Calculated properties

- Li3Sb (space group Fm-3m), +1.2% shear strain between [110] and [001]: AM05 theoretical VBM–CBM gap 0.6 eV; vs expt.: unstrained Li3Sb (β, Fm-3m): band gap = 1.25 eV
- Cs2SCl6 (space group Fm-3m): DD-r2SCANH theoretical VBM–CBM gap 4.1 eV
- AgSn (space group Pmma), on the lattice of AgAl: hybrid DFT (HSE06) theoretical VBM–CBM gap 0.0 eV
- Mg2Ga2Se5 (space group P-3m1): r2SCAN+D3(BJ) theoretical VBM–CBM gap 1.0 eV
- SrNiP (space group P-6m2): HISS theoretical VBM–CBM gap 0.0 eV
- WPtMo2S8 (space group P-6m2): r2SCAN+D3(BJ)-ATM theoretical VBM–CBM gap 0.0 eV
- YScNb2O8 (space group I-4): HLE17 theoretical VBM–CBM gap 3.6 eV
- In3AlN3Sb (space group P3m1), on the lattice of In3AlN3As: DFT (PBEsol) theoretical VBM–CBM gap 0.0 eV